r²SCAN gives Al₂Zr₂GeO₆(BO₃)₂ in C2 a ΔH_f of -3.0 eV per atom.